- CsBeCl3(110) slab (space group C2/m, #12), 7.0 Å thick: HSE12 (remark: doubtful: it includes the strain energy of another functional's geometry) γ_surf 0.1 J/m²
- Sc3Ta2NbC6 (space group C2/m), (010) surface, 9.5 Å film: r2SCAN+SOC work function Φ 3.5 eV
- Sc6Te5BrS6 (space group P-1, #2), two widely spaced dopants: LDA (remark: doubtful: it includes the strain energy of another functional's geometry) pair interaction energy (negative = attractive) 0.131 eV
- SbSe2 (space group C2/m, #12), isolated sheet, 2L: r2SCAN+D3(BJ) valence band maximum below the vacuum level 5.2 eV